NbSiB [Cmcm] | r2SCAN meta-GGA | energy of formation: -0.61 eV/atom
Cs2RbHf3Ge3SbO16 [Cm] | r²SCANh | energy of formation: -2.56 eV/atom
Rh₃LaO₆ [Cmcm] | r2SCAN meta-GGA | energy of formation: -1.62 eV/atom
AlAgSrSb₂ [P3m1] | HSE06 hybrid DFT | energy of formation: -0.51 eV/atom
Cd₂HgMg₃Sb₁₂ [C2] | r²SCAN+rVV10 | energy of formation: -0.11 eV/atom
SiSeS [I2₁2₁2₁] | r2SCAN meta-GGA | energy of formation: -0.62 eV/atom
BiSmTe [P4/nmm] | r2SCAN meta-GGA | energy of formation: -1.26 eV/atom
MgCu₈Y₃O₁₆ [P1] | r²SCAN+U | energy of formation: -1.75 eV/atom
Al₆Fe₇ [P1̄] | r2SCAN meta-GGA | energy of formation: -0.15 eV/atom
V₃Zn₃Na₄O₁₂Cl [P4̄3n] | r2SCAN meta-GGA | energy of formation: -2.24 eV/atom
BiRbO₂ [Pbcm] | r²SCAN+rVV10 | energy of formation: -1.45 eV/atom
Rb5Li8Mg6H8F17 [Amm2] | r²SCAN+rVV10 | energy of formation: -2.46 eV/atom
InBa₂LiTe₃ [P6₃mc] | r²SCAN+rVV10 | energy of formation: -1.45 eV/atom
LuCo4Sn3Sb9 [R3] | r²SCAN+rVV10 | energy of formation: -0.18 eV/atom
TiSrN₂ [P4/nmm] | r2SCAN meta-GGA | energy of formation: -1.61 eV/atom
Al₂HgSiAs₄ [I4̄2m] | r²SCAN+rVV10 | energy of formation: -0.32 eV/atom